transition-state theory on r2SCAN+rVV10 gives the reaction O-H* + SiH3Me → O-SiH2Me* + H2 (first ligand exchange) on α-cristobalite SiO2(101) with 4.9 single silanols per nm² (1.63 nm² cell) (remark: this method missed its lab check on barriers) a lg(k/s⁻¹) for passage over the barrier from the adsorbed state at 300 °C of -2.3 and a lg(k/s⁻¹) for passage over the barrier from the adsorbed state at 400 °C of -0.3.